Calculated properties

## PdHf<sub>2</sub>Ge<sub>2</sub> (P4/mbm), Ge-site As, site fraction 1/12
hybrid DFT (HSE06) results
D(E) averaged from about 0.4 eV below to about 0.4 eV above E<sub>F</sub>: 0.295 states/eV per atom

## NaHClBr (Cm), Br-site S, site fraction 1/9
DFT-PBEsol results
cell length a: 7.856 Å
cell parameter along the b axis: 4.137 Å
unit-cell parameter c: 6.517 Å
average nearest-neighbor distance at the doped site: 1.387 Å
change in average atomic volume: -2.856 %

## monoclinic wolframite scandium orthoniobate, Nb-site Er, site fraction 1/4
rMS-RPBEl results
total spin magnetic moment of the cell: 5 Bohr magnetons
largest atomic spin magnetic moment: 3.062 Bohr magnetons

## MoWSnS<sub>6</sub>, neutral missing S atom (next to 1 Sn and 2 W) in a sheet, 27-atom supercell
DFT (r2SCAN) results
vertical distance between the top and bottom atoms: 3.308 Å
average outward breathing displacement of the defect's nearest neighbours: 0.249 Å
maximum change in position of a host atom: 1.532 Å

## Mn<sub>5</sub>Te<sub>6</sub> (R-3)
DFT (LDA) results
remark: doubtful: it includes the strain energy of another functional's geometry
enthalpy of formation: 0.05 eV atom⁻¹

## Li2NiCu9 (P-3m1)
SevenNet-l3i5 (machine-learned potential) results
bulk modulus: 117 GPa

## Ba4Mg2RhCu (P-6m2), neutral Rh-on-Mg antisite (next to 3 Rh), 32-atom cell, from the pure elements
DFT-PBEsol results
remark: doubtful
formation energy: 0.31 eV

## MoHfTi<sub>2</sub>C<sub>4</sub> (C2/m), (010) slab, 7.7 Å thick film
mBEEF results
computed electronic band gap: 0.00 eV

## Sn<sub>4</sub>IrPd<sub>3</sub>La<sub>2</sub> (C222)
GAM results
D(E) averaged from about 0.4 eV below to about 0.4 eV above E<sub>F</sub>: 0.717 states/eV per atom

## TaSn2 (P6222), (0001) surface, 9.8 Å film
DFT-PBEsol results
computed electronic band gap: 0.00 eV

## Nb<sub>2</sub>Zr<sub>2</sub>C<sub>3</sub> (R-3m), (11-20) slab, 6.4 Å thick film
DFT (r2SCAN) results
computed electronic band gap: 0.00 eV

## zinc-blende BP (F-43m), Cd substituting for B, 1 in 27
hybrid DFT (HSE06) results
remark: doubtful
total spin magnetic moment of the cell: 0.250 Bohr magnetons
largest atomic spin magnetic moment: 0.024 Bohr magnetons

## Zr2Zn3 (Cmcm), (001) surface, 4.2 Å film
hybrid DFT (HSE06) results
remark: doubtful: it includes the strain energy of another functional's geometry
surface energy γ: 1.49 J/m^2

## La<sub>4</sub>Ba<sub>2</sub>As<sub>3</sub>N<sub>2</sub> (I4/mmm), neutral missing La atom, 33-atom supercell
DFT (r2SCAN) results
D(E) averaged from about 0.4 eV below to about 0.4 eV above E<sub>F</sub>: 0.037 states/eV per atom

## ordered Ta<sub>0.625</sub>Nb<sub>0.375</sub>C (P4/mmm), Ta-site Hf (site 2 of 2), site fraction 1/10
SOGGA results
D(E) averaged from about 0.4 eV below to about 0.4 eV above E<sub>F</sub>: 0.319 states/eV per atom

## AlGa<sub>5</sub>As<sub>2</sub>Sb<sub>4</sub> (Pm)
DFT (r2SCAN) results
enthalpy of formation: -0.29 eV atom⁻¹

## Sc2Rh4Ag2B (I4/mmm)
DFT (LDA) results
enthalpy of formation: -0.61 eV atom⁻¹

## Ni<sub>2</sub>PtCo<sub>3</sub>Fe<sub>4</sub> (Amm2), (010) slab, 3.6 Å thick film
DFT-PBEsol results
surface energy γ: 2.72 J/m^2

## Ga<sub>6</sub>S<sub>6</sub>TeSe<sub>2</sub> (C2/m)
DFT (LDA) results
remark: doubtful: it includes the strain energy of another functional's geometry
enthalpy of formation: -0.56 eV atom⁻¹

## LaYPdCu (F-43m), Ag substituting for Cu, 1 in 8
r²SCAN+rVV10 results
ΔE<sub>sub</sub>: -0.21 eV

## AlCuIrRu (P4mm), Cu-site Ag, site fraction 1/8
DFT (r2SCAN) results
ΔE<sub>sub</sub>: 1.17 eV

## PdCo<sub>2</sub> (P-62m), (10-10) slab, 15.5 Å thick film
DFT (r2SCAN) results
net magnetization: 1.42 μ_B/atom

## K<sub>3</sub>TeH (Pm-3m), Te-site Bi, site fraction 1/8
DFT-PBEsol results
total spin magnetic moment of the cell: 1 Bohr magnetons

## IrBaGe (P4/nmm), Ge-site Si, site fraction 1/16
r²SCAN+SOC results
D(E) averaged from about 0.4 eV below to about 0.4 eV above E<sub>F</sub>: 0.545 states/eV per atom